DFT results

Mg<sub>4</sub>ZnCdO<sub>6</sub> in Pm by optPBE-vdW → mean electron mass 0.27 electron masses
TiVMoCo(110) surface in F-43m, film thickness 8.4 Å by MACE-MPA-0 (machine-learned potential) → surface energy 2.3 J/m²
LaNiCu<sub>2</sub>(11-20) surface in R3m, film thickness 8.2 Å by optB86b-vdW → work function 3.6 eV
Ti2Te in I4/mmm, (101) surface, 13.0 Å film by HSE06 → density of states within about 0.2 eV of the Fermi level 0.694 states/eV per atom
KTlO<sub>2</sub> in R-3m, sulfur replacing oxygen, sublattice concentration 1/26 by PBEsol → substitution energy 1.7 eV
Ta<sub>3</sub>NbC<sub>2</sub>N<sub>2</sub> in P-6m2, neutral niobium vacancy defect, 32-site supercell by r2SCAN → density of states within about 0.4 eV of the Fermi level 0.397 states/eV per atom
InGaTe<sub>2</sub> in I4/mcm by SevenNet-0 (machine-learned potential) → energy of formation -0.3 eV per atom
Sr<sub>3</sub>MoO<sub>6</sub> in R-3, scandium replacing strontium, sublattice concentration 1/12 by r2SCAN → calculated widest gap near the Fermi level 2.442 eV, calculated gap between filled and empty levels 0.337 eV
Nb<sub>3</sub>B<sub>2</sub> in P4/mbm, tin replacing niobium (6-fold site), sublattice concentration 1/18 by PET-MAD-S 1.6 (machine-learned potential) → substitution energy 3.5 eV
HfTaFe4 in F-43m by MACE-MPA-0 (machine-learned potential) → shear modulus (Hill average) 68.03 GPa, Young's modulus (Hill average) 181.3 GPa, elastic constant C11 254.3 GPa, elastic constant C12 144.1 GPa, elastic constant C44 78.30 GPa, Poisson's ratio (Hill average) 0.333
Ga<sub>2</sub>AlAs<sub>3</sub> in Cc, neutral arsenic vacancy defect (site 2 of 3), 48-site supercell by PBEsol → calculated widest gap near the Fermi level 0.249 eV, calculated gap between filled and empty levels 0.000 eV
chalcopyrite AgInS<sub>2</sub> in I-42d, gold replacing indium, sublattice concentration 1/8 by r2SCAN (remark: doubtful) → mean distance from the doped site to its 4 nearest neighbours 2.445 Å
FeGe<sub>3</sub> in P-1, neutral germanium vacancy defect (site 2 of 3), 32-site supercell, μ_Fe at the Fe-rich limit by PBEsol (remark: doubtful) → defect formation energy 1.0 eV
Mg<sub>14</sub>InBi in P-6m2, neutral magnesium vacancy defect (next to 2 In and 10 Mg), 48-atom supercell, referenced to the pure elements by r2SCAN+SOC (remark: doubtful: it includes the strain energy of another functional's geometry) → defect formation energy 0.6 eV
TaTi2Si3 in P2/m, neutral Ta vacancy, 36-atom cell by PBEsol → density of states within about 0.4 eV of the Fermi level 0.613 states/eV per atom
La<sub>3</sub>InO<sub>3</sub> in C2/m, neutral lanthanum vacancy defect (site 1 of 3), 28-atom supercell, referenced to the pure elements by PBEsol (remark: doubtful: it relaxed to a cell whose proportions differ from the given one's by over 8%) → defect formation energy 2.9 eV